crystal; symmetry; theory; remark; ΔE_mix vs. Pnma CsPbBr3 and Pnma CsPbCl3 [meV/atom]
BrCl2CsPb; Pmn21; r2SCAN0; doubtful: it includes the strain energy of another functional's geometry; 2.841